Calculated properties

Within r²SCAN, monoclinic Zn<sub>4</sub>CdMg<sub>3</sub>O<sub>8</sub> (#6) (-1.2% biaxial strain in the (001) plane) is found to have a volume per atom of 12.2 A^3/atom.